Simulation summary

formula; space group; case; theory; remark; work function Φ [eV]
monoclinic InBiS2; P2_1/m, monoclinic; (100) surface, 12.5 Å thick; DFT-HSE06; -; 4.55
orthorhombic Hf2BN; Cmcm, orthorhombic; (001) surface, 9.5 Å thick; DFT-HSE06; -; 3.57
hexagonal Ti2CSb; P6_3/mmc, hexagonal; (10-10) surface, 8.3 Å thick; DFT-PBEsol; -; 3.43
Ca2RhN2; I4/mmm; (001) surface, 18.4 Å film; DFT-HSE06; -; 2.40
orthorhombic NiTi; Pnma, orthorhombic; (010) surface, 8.1 Å thick; DFT-HSE06; -; 4.39
orthorhombic TiTaMo3; Fmm2, orthorhombic; (010) surface, 6.8 Å thick; DFT-r2SCAN; -; 4.78
Nb2AuC; R3m; (11-20) surface, 6.2 Å film; DFT-PBEsol; -; 3.55
Hf2TiTe6; -; neutral Hf vacancy in a sheet, cell size N_atoms = 27; r2SCAN+SOC; -; 5.33
tetragonal ordered Nb2W0.5Mo2.5; P4/mmm, tetragonal; (110) surface, 6.8 Å thick; DFT-r2SCAN; -; 4.62
hexagonal ordered YAs0.5Sb0.5; P6_3/mmc, hexagonal; (11-20) surface, 6.2 Å thick; DFT-PBEsol; -; 3.90
orthorhombic FePd3Cu; Cmcm, orthorhombic; (110) surface, 7.6 Å thick; DFT-HSE06; -; 4.50
orthorhombic molybdenum diarsenide (MoAs2); Cmc2_1, orthorhombic; (110) surface, 9.3 Å thick; MS1; -; 4.82
cubic TaNbVW; F-43m, cubic; (110) surface, 9.0 Å thick; DFT-PBEsol; -; 4.72
tetragonal Ti5GaSb2; I4/mcm, tetragonal; (101) surface, 11.5 Å thick; DFT-r2SCAN; -; 3.82
VCr; -; thin (010)-oriented layer, roughly 10 Å in thickness, a {110} face of the cubic parent, outermost chromium substituted with tungsten; DFT-r2SCAN; -; 5.25
tetragonal Ti3Rh2Pd; P4/mmm, tetragonal; (110) surface, 8.2 Å thick; DFT-HSE06; -; 4.19
Hf2Zr2CN; Cmmm; (100) surface, 3.8 Å film; DFT-HSE06; -; 3.70
GdMn2Si2; I4/mmm; (100) surface, 5.8 Å film; DFT-PBEsol; -; 3.99
TiRuRhAl; F-43m; (110) surface, 4.3 Å film; r2SCAN+rVV10; -; 4.72
monoclinic Y2FeC2; C2/m, monoclinic; (001) surface, 16.9 Å thick; DFT-r2SCAN; -; 2.26
CaNbBi2O8; Cmmm; (100) surface, 10.4 Å film; DFT-r2SCAN; -; 6.85
hexagonal Sc3RuRh2Ga3; P-62m, hexagonal; (10-10) surface, 18.9 Å thick; DFT-HSE06; -; 3.83
NbRhAl2; P4/mmm; (110) surface, 6.2 Å film; DFT-PBEsol; -; 4.44
rhombohedral niobium disulfide (NbS2); R-3m, rhombohedral; atomically thin sheet, 2 ML; r2SCAN+rVV10; -; 5.44
trigonal ZrNiAuAl; P-3m1, trigonal; (10-10) surface, 7.4 Å thick; N12; -; 3.71
tetragonal AgSn; I4/m, tetragonal; (101) surface, 8.9 Å thick; HSE12s; -; 4.31
Mg2Zn2Al; -; thin (100)-oriented layer, ≈13-Å-thick layer, indices in the ordered crystal's lattice basis; mBEEF; -; 3.89
HfVO4; -; thin (001)-oriented layer, thickness ≈ 10 Å, indexed as {110} in the underlying tetragonal cell, Se substituted for the outermost O; DFT-HSE06; doubtful: the k-mesh, or the interpolation on it, may be too coarse; 6.04
tetragonal Hf4CuP; P4/mcc, tetragonal; (101) surface, 6.0 Å thick; DFT-r2SCAN; -; 3.61
tetragonal YFeGe; I4/mmm, tetragonal; (100) surface, 6.0 Å thick; DFT-PBEsol; -; 3.63
monoclinic BaIn3Bi2; C2/m, monoclinic; (110) surface, 10.6 Å thick; DFT-HSE06; -; 3.40
Ni4CuSe8; F-43m; (001) surface, 14.8 Å film; HSE12; doubtful; 5.60